NF3 adsorbed on the clean Ta(110) surface, coverage 0.81 per nm², reacted: split into N (on Ta) and 3 × F (on Ta), 3 F-N bonds opened / r²SCAN+rVV10 (remark: this method missed its lab check; other products may be lower) / reactive adsorption energy from the gas (negative if exothermic) -16.35 eV